Computed values

Task: estimate the r2SCAN on r2SCAN+rVV10 geometries result for a Mg atom (bonded to 6 C, and to 2 O of the surface) of intact adsorbed MgCp2 on p(2×1)-O/Mo(110) (0.5 ML, threefold hollow) (surface concentration Γ = 0.89 nm⁻²) (remark: partly dissociated, with a bond stretched by over 18%).
Answer: net Bader charge of the magnesium atom in the ground state 1.67 e, Bader charge on Mg in the core-hole state, including the charge of the hole 2.12 e and core-hole-induced increase in the adsorbate's Bader electron count (overestimates CT) 0.53

Q: What does ωB97M(2)//PBE0-D3(BJ) give for the gas-phase reaction AsMe2(OH) → AsMe2 + OH (remark: not checked against measurements)?
A: The ΔH_diss(298 K) of the bond is 359.6 kJ/mol.

Q: What does transition-state theory on r2SCAN+rVV10 give for the reaction CH3O3S* + H* → MeSO3H at a full inhibitor layer of methanesulfonic acid (bound by MeSO3H + OH* → CH3SO3* + H2O; 3.4 per nm²) on amorphous SiO2 surface with an OH density of 4.1 nm⁻² (1.45 nm² of surface per supercell) (remark: this method missed its lab check on layers' densities and losses; one patch of a glass that a learned potential made; the adsorbed product is no minimum; the loss may only thin the layer; the products lie above the transition state; the slab has a lower form)?
A: The common logarithm of the net per-site reaction rate in s⁻¹ at 150 °C, competition from other reactions ignored is -6.5, the common logarithm of the net per-site reaction rate in s⁻¹ at 250 °C, competition from other reactions ignored is -1.8, the common logarithm of the net per-site reaction rate in s⁻¹ at 350 °C, competition from other reactions ignored is 1.3 and the common logarithm of the net per-site reaction rate in s⁻¹ at 450 °C, competition from other reactions ignored is 3.6.

Task: estimate the DFT (PBEsol) result for wurtzite AlN with Gd on 8.33% of the cation sites ((0001) film at +2% biaxial strain, one quasi-random Al44Gd4N48 cell) (remark: not checked against measurements).
Answer: static k value perpendicular to the c-axis at fixed strain 9.46 and ε_33^S (static) 11.64

Task: estimate the rev-vdW-DF2 result for a single Ir adatom on bare Si0.5Ge0.5(100), with buckled dimers (p(2×2)) (reactive adsorption included) (remark: the same calculation in r2SCAN+rVV10 missed its lab check; an atom lies within the surface; it reacts with the surface, and a lower structure may well be missing).
Answer: −E_ads, relative to the free atom (positive for stable adsorption) 6.46 eV

Q: What does r2SCAN ΔSCF on HSE06 geometries give for a Si atom (bonded to 2 N at 1.65 to 1.77 Å and 2 Si at 2.38 to 2.40 Å; 1.6 Å from the defect's centre; 1.0 Å into the Si from the interface) at an N dangling bond (backed by two Si) (charge -1; 0.3 Å into the amorphous Si3N4 from the interface) in a stack of Si3N4/Si(001) (remark: atoms' shifts narrowly missed their lab check; one small model of the interface; the frozen core made Si's shifts 12% too large in test molecules)?
A: The binding-energy shift of the Si 2p photoemission line from its mean position in the defect-free Si interior is 0.36 eV.

Task: estimate the r2SCAN+rVV10 result for SiH2 adsorbed on fluorinated monoclinic HfO2(-111), with 18.3 F per nm² (coverage 0.76 per nm², intact) (remark: not checked against measurements; the surface is metastable, as it has a lower form; a bond of the surface opens).
Answer: adsorption energy (negative if bound) -1.31 eV

Q: What does transition-state theory on optB88-vdW//r2SCAN+rVV10 (no better than guessing on published processes) give for the initial uptake of dicarbonyl(methylcyclopentadienyl)(nitrosyl)molybdenum with no inhibitor on bare Mo(110) as against amorphous SiO2 with 4.1 × 10¹⁴ OH/cm² (partial pressure of the precursor: 10 Pa) (remark: r2SCAN+rVV10 missed its lab check on sticking probabilities; first steps on ideal surfaces, not a film's selectivity; one patch of a glass that a learned potential made; the limits are for a further step that takes 1 s or no time; the slab has a lower form; this approach missed its lab check on selectivity; uptake on Mo(110) may be too high)?
A: The minimum log10 ratio of the uptake rate on Mo(110) to that on SiO2 at 150 °C is 0.0 and the upper end of the range of log10(rate on Mo(110) / rate on SiO2) for uptake at 150 °C is 11.1.

Q: What does ωB97X-D3(BJ) give for the product adduct in the gas-phase ligand-exchange reaction of Al(CH3)3 with AlI3 to give Al(CH3)2I and Al(CH3)I2 (multiplicity = 1)?
A: The molar entropy at 298 K and 1 bar referenced to the isolated reactants is -170.6 J/(mol K), the length of the additional Al-I bond between the two reactants is 2.66 Å, the Al-I Mayer bond order (extra bond between the reactants) is 0.61 and the Hirshfeld charge of the first reactant fragment is -0.12 e.

Task: estimate the rev-vdW-DF2 result for cyclo[CH(SiI2)CHCHCHCH] adsorbed on Ni/Si-terminated NiSi(010) (axes b < a < c) (remark: a bond is so stretched that an adsorbate may be little more than its pieces).
Answer: Bader charge on the adsorbate (net) -1.22 e, work function shift on adsorption at 1 adsorbate per 1.16 nm² -0.43 eV and highest harmonic wavenumber of the adsorbate 3103 cm-1

Q: What does HISS + transition-state theory with a kT/h prefactor give for O vacancy near the amorphous HfO2/amorphous In2O3 interface (2.0 Å into the amorphous HfO2 from interface 1, total charge +2, reaction: H in the O vacancy + H on a nearby anion → the vacancy + H2) (remark: one path at one site in one model; the H2 is bound to the site; not checked against measurements)?
A: The lg(k_f/s⁻¹), ZPE-corrected, at 125 °C is -0.3 and the lg(k_f/s⁻¹), ZPE-corrected, at 400 °C is 5.3.

Q: What does optB88-vdW//r2SCAN+rVV10 give for tricarbonyl(trimethylenemethane)ruthenium adsorbed on a full inhibitor layer of butylphosphonic acid (bound by BuPO3H2 → PC4H10O3* + H*; 3.8 per nm²) on bare (001) face of TiSi2 in the C54 structure (Strukturbericht notation) (1.57 nm² of surface per supercell) (remark: not checked against measurements; the slab has a lower form)?
A: The molecular ΔE_ads (negative for binding) is -0.95 eV.

Q: What does HSE06 on r2SCAN geometries give for an H atom (neighbours Ga at 1.73 Å (which has 3 O), Zn at 1.85 Å (3 O), Zn at 2.15 Å (3 O); nearest O at 2.68 and 2.75 Å) at an O vacancy holding two H (charge +2; as one H on metal and a hydroxyl; the missing O was bonded to 1 In, 1 Ga and 2 Zn; nearest metals Ga at 1.9 Å, Zn at 2.0 Å, Zn at 2.2 Å, In at 3.1 Å and Ga at 3.5 Å) in amorphous In-Ga-Zn-O (In:Ga:Zn = 1:3:6) (remark: such values missed their lab check, which had only other elements; a learned potential made the glass; the sign means little, as η is near 1)?
A: The ²H C_Q is 0.039 MHz and the asymmetry parameter η of the electric field gradient tensor is 0.90.

Q: What does HSE06 (partly with r2SCAN force constants) + T-matrix and Boltzmann transport give for Ca on C's site in C (space group Fd-3m) (charge -2, no free-carrier scattering, 1e20 defects/cm³) (remark: the same calculation in r2SCAN missed its lab check on dopants that give free carriers; from a small supercell, whose images affect the defect strongly)?
A: The mean phonon relaxation rate due to defect scattering at 4 THz is 1500 ns⁻¹, the mean phonon relaxation rate due to defect scattering at 6 THz is 23 ns⁻¹, the mean phonon relaxation rate due to defect scattering at 8 THz is 25 ns⁻¹, the mean phonon relaxation rate due to defect scattering at 12 THz is 70 ns⁻¹, the mean phonon relaxation rate due to defect scattering at 16 THz is 160 ns⁻¹ and the mean phonon relaxation rate due to defect scattering at 24 THz is 130 ns⁻¹.

Task: estimate the r2SCAN meta-GGA result for a Ga atom (bonded to 4 O; 3.47 Å from the defect) at interstitial H (charge -1; as H on metal; nearest metals Zn at 1.7 Å, Zn at 1.9 Å, In at 2.2 Å, Ga at 2.7 Å and Ga at 3.1 Å) in amorphous InGaZnO4 generated with a cooling rate of 3 K/ps (remark: not checked against measurements; a learned potential made the glass; usually not the lowest form at this charge; includes a lasting rearrangement of the glass; without the cell's charged background, about 0.2 eV higher per unit of positive charge; with the core hole its sign may differ).
Answer: initial-state Ga 1s core-level binding energy shift relative to the Ga average in the defect-free film -0.09 eV and ΔE_B(Ga 1s, initial state) with respect to the same site in the defect-free cell 0.16 eV

Task: estimate the rev-vdW-DF2//r2SCAN+rVV10 result for N2 adsorbed on amorphous Si3N4 with 4.3 NH2 and 4.3 NH per nm² (coverage 0.86 per nm², intact) (remark: not checked against measurements; one small patch, and a learned potential made the glass; the surface is metastable, as it has a lower form).
Answer: adsorption energy (negative if bound) -0.16 eV

Q: What does CCSD(T)//ωB97X-D3(BJ) give for Cl⁺ fragment ion production via e⁻ + IrCl2(OH) → IrCl(OH) + Cl⁺ + 2e⁻ in the gas phase (remark: not checked against measurements; a ground state's spin is unsure)?
A: The E_th (thermochemical, 0 K) is 15.60 eV.

Task: estimate the scalar-relativistic MP2 result for the isolated neutral K–Ga diatomic system (lowest-energy state found, with respect to the isolated atoms) (remark: not checked against measurements).
Answer: interaction energy at a separation of 0.5 Å 1126.6 eV, interaction energy at a separation of 0.6 Å 602.0 eV, interaction energy at a separation of 0.7 Å 349.0 eV, interaction energy at a separation of 0.8 Å 218.1 eV, interaction energy at a separation of 0.9 Å 143.3 eV and interaction energy at a separation of 1 Å 96.18 eV

Task: estimate the PBEsol on r2SCAN+rVV10 geometries result for substitutional B on the Al site at the 180° domain wall lying in the (10-10) plane of wurtzite AlN (inversion boundary IDB* with zigzag structure, defect with q = 0, periodic wall area 185 Å² per defect, wall moved without bending) (remark: not checked against measurements).
Answer: energy barrier for the domain wall to step through the defect in the easier direction 5.293 eV, activation energy for the domain wall to step through the defect (harder direction) 5.345 eV, overall activation energy for the domain wall to cross the defect, easier direction 5.742 eV, overall energy barrier for the domain wall to pass the defect, harder direction 5.742 eV and domain-wall propagation barrier in the absence of the defect, at equal wall area 5.594 eV

Task: estimate the r2SCAN+rVV10 result for the reaction Si-OH + H2O → Si-OH + H2O of one molecule with one Si-OH bond in a-SiO2 with OH:Si = 1:6 (Si36O75H6 cell) (for the bond with the lowest-lying transition state identified) (remark: barely checked against measurements; the glass is a bond-switching model; probably about 0.2 eV too low, to judge by coupled cluster on molecules).
Answer: energy barrier relative to the most stable pre-reaction complex at the bond 1.45 eV

Task: estimate the DFT (PBEsol) result for Pd6 cluster on Cu(100) (lowest total energy among the structures sampled, no cluster-surface reaction) (remark: the same calculation in r2SCAN+rVV10 missed its lab check; a larger cell may hold a lower, longer shape; rests on an intact structure that is metastable against reacting with the surface).
Answer: detachment energy of one atom to an isolated adatom 0.59 eV

Q: What does transition-state theory on r2SCAN+rVV10 give for MoO2Cl2 adsorbed on a full inhibitor layer of butylphosphonic acid (bound by BuPO3H2 → PC4H10O3* + ½ H2; 5.7 per nm²) on bare Ru(0001) (1.57 nm² cell) (remark: not checked against measurements; the adsorbed precursor is ionized, so this holds only at about one per cell; the reference layer relaxed to a lower form; with estimated vibrations)?
A: The Arrhenius activation energy for molecular desorption (400 °C) is 0.79 eV, the log10 of the desorption prefactor of the molecularly adsorbed species in s⁻¹ at 400 °C is 16.4, the log10[k_des,mol (s⁻¹)] at 250 °C is 8.8, the log10[k_des,mol (s⁻¹)] at 400 °C is 10.5 and the log10[k_des,mol (s⁻¹)] at 550 °C is 11.6.

Q: What does ωB97M-V//ωB97X-D3(BJ) give for gaseous HfH (name: hafnium monohydride) (remark: spin-contaminated)?
A: The Hf 5d character of the orbital vacated on vertical ionization is 89 %, the hole-orbital weight outside the occupied free-atom shells (vertical ionization) is 10 % and the r_rms (ionized orbital, vertical ionization) is 1.4 Å.

Task: estimate the r2SCAN meta-GGA result for an O atom (bonded to 3 In and 1 Ga; 3.74 Å from the defect) at an O vacancy (charge 0; the missing O was bonded to 1 In and 2 Ga; nearest metals Ga at 2.0 Å, In at 2.1 Å, Ga at 2.3 Å, In at 2.4 Å and In at 3.2 Å) in amorphous In-Ga mixed oxide with a molar In-to-Ga ratio of 2:1 (remark: not checked against measurements; a learned potential made the glass; with the core hole its sign may differ).
Answer: initial-state O 1s core-level binding energy shift relative to the O average in the defect-free film 0.46 eV and ΔE_B(O 1s, initial state) with respect to the same site in the defect-free cell -0.03 eV

Q: What does r2SCAN+rVV10 give for Cl adatom on H-terminated Ge(100)-(2×1) (one H per dimer atom) (at an adsorbate coverage of 0.78 per square nanometre) (remark: a self-trapped state could be lower; the gap nearly closes, so it's sensitive to the cell and method)?
A: The Bader charge on the adsorbate (net, positive for electron loss) is -0.65 e, the shift in the local vacuum level above the surface upon adsorption is 0.43 eV and the size of the Hirshfeld-partitioned spin moment on the adsorbed species is 0.06 μB.

Task: estimate the r2SCAN on HSE06 geometries result for N on O's site in α-Al2O3 (space group R-3c) (charge 0, spin 1/2, about C2 symmetry, nucleus: O with 4 Al at 1.86 to 1.97 Å, 2.87 Å from the atom with the most spin, mean of 2 alike).
Answer: C_Q(¹⁷O) 2.27 MHz and local spin population from Voronoi analysis 0.013 electrons

Task: estimate the ωB97M-V/C-PCM//B3LYP-D4 result for the aqueous cleavage of the Al-O bond of [AlF2(H2O)3-OH2]⁺ by water (water ligand exchange in neat water with 3 additional explicit waters) (remark: this method missed its lab check; the change with temperature is unreliable; ωB97M-V's barriers on metals are below measured ones).
Answer: base-10 logarithm of the per-bond Eyring rate (s⁻¹) in neat water at 80 °C 7.1 and base-10 logarithm of the per-bond Eyring rate (s⁻¹) in neat water at 160 °C 6.5

Task: estimate the r2SCAN + Landauer transport result for the metal/barrier/metal stack of fcc Ir(111), 6 atomic planes of NaCl-structure TiN(001), and fcc Ir(111) (layers given from bottom to top, coincidence supercell of 16:11:16 surface cells, strain ≤ 2.4%, close-packed directions rotated by 4° then 4° from one crystal to the next, leads in twin orientation) (remark: this method missed its lab check on sharp joins of pure metals; an idealized interface).
Answer: areal resistance 6.82 fΩ m², mean electron reflection probability 92.8 % and ballistic Landauer conductance per unit area 0.1362 ×10¹⁵ S/m²

Task: estimate the r2SCAN meta-GGA result for a free-standing 1.76 nm thick (001) film of TaAs (space group I41md) (12 atomic layers, unlike faces with the top one Ta-terminated) (remark: not checked against measurements; magnetic here, unlike the bulk, perhaps spuriously).
Answer: excess energy with respect to bulk at 0 K 0.273 eV atom⁻¹ and surface excess energy based on nominal area at 0 K 2.21 J/m²

Task: estimate the ωB97M-V//ωB97X-D3(BJ) result for the gas-phase dissociation HfF4(NCMe)⁻ → HfF3(NCMe)⁻ + F (NCMe: acetonitrile) (remark: not checked against measurements).
Answer: dissociation energy (T = 0 K) 6.11 eV

Task: estimate the r2SCAN on HSE06 geometries result for copper replacing gallium in β-Ga2O3 (charge +1, spin 3/2, on the Ga site with 6 O at a mean 2.00 Å, about Cs symmetry, nucleus: O with 2 Ga at 1.93 Å and 1 Cu at 2.03 Å, 2.03 Å from the atom with the most spin) (remark: in a test radical the isotropic part was over 25% off the all-electron value).
Answer: ¹⁷O isotropic hyperfine coupling constant -47.1 MHz and electron–nuclear dipolar coupling constant T for ¹⁷O (A∥ = A_iso + 2T) -25.1 MHz

Q: What does scalar-relativistic PBE0 give for the isolated neutral Al–Au diatomic system (lowest state identified, atoms colliding head-on, vs. initial relative kinetic energy) (remark: not checked against measurements)?
A: The closest-approach distance at 1 eV is 1.752 Å, the closest-approach distance at 3 eV is 1.675 Å, the closest-approach distance at 10 eV is 1.513 Å, the closest-approach distance at 30 eV is 1.303 Å, the closest-approach distance at 100 eV is 1.045 Å and the closest-approach distance at 300 eV is 0.804 Å.